Simulation summary

Formula	Symmetry	Case	Method	Result
Ru2B3	P63/mmc	Pd substituting for Ru, 25% Pd	N12	average DOS within approximately ±0.4 eV of the Fermi level 0.305 states/eV per atom
MgSc4RuGa2	R-3m	neutral Sc-site vacancy (14-fold site), 32-atom cell	r²SCAN	average DOS within approximately ±0.4 eV of the Fermi level 0.461 states/eV per atom
CaMgY2	P4mm	W substituting for Ca, 1 in 8	SG4	average DOS within approximately ±0.4 eV of the Fermi level 1.212 states/eV per atom
Ba2AuSi	R3m	neutral Si-on-Au antisite, 28-atom cell	r2SCAN+SOC	average DOS within approximately ±0.4 eV of the Fermi level 0.599 states/eV per atom
MgCrPd6	Pmmm	Cu on the Cr site, 1 in 4	GGA-PBEsol	average DOS within approximately ±0.4 eV of the Fermi level 0.986 states/eV per atom; spin polarization near the Fermi level 6.25 %; total magnetization of the cell 2.807 μ_B; largest local magnetic moment (spin contribution) 2.837 μ_B
V5B2P	I4/mcm	neutral H in an interstitial position, 32-atom cell	r²SCAN	average DOS within approximately ±0.4 eV of the Fermi level 0.354 states/eV per atom
LaScP	I4/mmm	Mg on the Sc site, 1 in 10	HSE	average DOS within approximately ±0.4 eV of the Fermi level 0.784 states/eV per atom
Sc3ZnAl3Ge2	P31m	neutral Sc interstitial, 27-atom cell	rev-vdW-DF2	average DOS within approximately ±0.4 eV of the Fermi level 0.546 states/eV per atom
IrO2	P42/mnm	C substituting for O, 3.12% C	HSE	average DOS within approximately ±0.4 eV of the Fermi level 0.359 states/eV per atom
La2AuCu4Si3	C222	In on the Si site (4-fold site), 1 in 9	HSE	average DOS within approximately ±0.4 eV of the Fermi level 0.343 states/eV per atom
Mg3TiCo2Rh2	P-4m2	-	r²SCAN	average DOS within approximately ±0.4 eV of the Fermi level 0.611 states/eV per atom; ΔE_mix vs. P4/mmm Mg3TiRh4 and P4/mmm Mg3TiCo4 8.685 meV atom⁻¹
Fe3Co4Pt2Ni	P4mm	neutral Pt-on-Fe antisite (site 2 of 3), 40-atom cell	GGA-PBEsol	average DOS within approximately ±0.4 eV of the Fermi level 0.942 states/eV per atom; spin polarization near the Fermi level -49.71 %; total magnetization of the cell 63.67 μ_B; largest local magnetic moment (spin contribution) 2.781 μ_B